DFT results

formula; symmetry; method; result
hexagonal TiZnSn; P63/mmc, No. 194; MACE-MPA-0 (machine-learned potential); lowest optical phonon frequency at Γ (imaginary shown as negative) 50.14 cm-1
Rb2Cd2AsBi; P4mm; PET-MAD-S 1.6 (machine-learned potential); lowest optical phonon frequency at Γ (imaginary shown as negative) 46.37 cm-1
Mg5BeSSe5; R3; PBEsol; "lowest optical phonon frequency at Γ (imaginary shown as negative) 59.40 cm-1; relative permittivity εr (electronic contribution, averaged over directions) 4.898; zero-frequency electronic refractive index (directional average) 2.213; signed birefringence (nε − nω) 0.028"
tetragonal CuTi4Al5; P4/mmm, No. 123; HSE06; lowest optical phonon frequency at Γ (imaginary shown as negative) 86.64 cm-1